* ordered NbS1.5Se0.5 [#156]: PBE+D3(BJ) unit-cell edge length a 3.332 Å, lattice constant c 12.07 Å
* ordered Hf0.5Zr0.5SeTe [#156], Se-site I (I_Se) (next to 3 Hf), 1 in 8: r2SCAN+D3(BJ) unit-cell edge length a 3.880 Å, lattice constant c 13.14 Å, mean dopant-site bond length (CN = 3) 2.973 Å, ΔV_atom/V_atom 1.354 %
* Ta3Nb2C5 [R-3m], B substituting for C (next to 6 Nb), 20% B: GGA-PBEsol unit-cell edge length a 3.161 Å, lattice constant c 38.73 Å, mean dopant-site bond length (CN = 6) 2.263 Å, ΔV_atom/V_atom 1.700 %
* Zn6S5Se [#156], S-site Cl (Cl_S) (site 1 of 5), 20% Cl: GGA-PBE unit-cell edge length a 3.894 Å, lattice constant c 20.02 Å, mean dopant-site bond length (CN = 4) 2.688 Å, ΔV_atom/V_atom 5.650 %